First-principles data

crystal & space group & system & functional & remark & ionization potential [eV] \\
\hline
W3Mo2S7Se3 & Cm & sheet, 2 layers & HSE06+D3(BJ) & doubtful & 5.08 \\
Ca2V2O7 & C2/m & (110) surface, 5.6 Å film & HISS & - & 8.49 \\
CaSrGe(100) surface & P4/nmm, tetragonal & 17.1 Å thick & DFT-PBEsol & - & 2.87 \\
Al$_{2}$InSb$_{3}$(010) surface & Cc, monoclinic & 20.0 Å thick & DFT (LDA) & - & 4.90 \\
MgCa$_{2}$O$_{3}$(11$\bar{2}$0) surface & P$\bar{3}$m1, trigonal & 4.9 Å thick & TASK & - & 3.29 \\
IrSbTe(001) surface & P2$_{1}$3, cubic & 9.6 Å thick & DFT (r2SCAN) & - & 4.89 \\
Tl$_{3}$SeF(010) surface & P2$_{1}$/m, monoclinic & 8.4 Å thick & MS0 & - & 4.41 \\
Pb$_{5}$S$_{3}$SeTe(100) surface & Imm2, orthorhombic & 8.5 Å thick & HISS+SOC & - & 4.67 \\
SrGeF & - & (11$\bar{2}$0)-oriented slab, around 8 Å in thickness, indices relative to the ordered structure's axes, outermost Ge exchanged for Sn & DFT (r2SCAN) & - & 3.64 \\
SnSe$_{5}$ & C2/m, monoclinic & atomically thin sheet, 1 layer thick & r2SCAN+D3(BJ) & - & 6.07 \\
beta-RbCrCl3 & C2/m & (100) surface, 18.0 Å film & HISS & not the ground state & 5.88 \\
HgNa$_{2}$K$_{2}$As$_{2}$(11$\bar{2}$0) surface & R$\bar{3}$m, rhombohedral & 8.0 Å thick & BLYP & - & 2.24 \\
Al$_{3}$GaN$_{3}$As(11$\bar{2}$0) surface & P3m1, trigonal & 8.2 Å thick & HSE03+SOC & - & 4.43 \\
cesium copper tribromide(100) surface & I4/mmm, tetragonal & 14.6 Å thick & DFT-PBEsol & - & 6.08 \\
PbCN2 & Pnma & sheet, 2 layers & MS1 & - & 4.47 \\
Zn3S2Te & P3m1 & (11-20) surface, 4.0 Å film & optB88-vdW & - & 6.06 \\